antifluorite Li2Te in Fm-3m | optB86b-vdW | net magnetic moment μ: 0.0 Bohr magnetons per atom